DFT results

According to HISS, TiRh4Zn2Ge in P4/mmm (P4/mmm order with 33% unlike pairs) (remark: doubtful: it includes the strain energy of another functional's geometry) has an energy relative to the P4/mmm ordering with 100% unlike pairs of -31.92 meV/atom.
At the r²SCAN+SOC level, MgTiRh4Zn2 in I-4m2 (remark: doubtful: it includes the strain energy of another functional's geometry) shows an energy relative to the P4/mmm ordering with 100% unlike pairs of 12.63 meV/atom.
At the HSE06 hybrid DFT level, Sr₄CuAuAs₂ in I4mm (remark: doubtful: it includes the strain energy of another functional's geometry) shows an energy relative to the P4/mmm ordering with 100% unlike pairs of 55.39 meV/atom.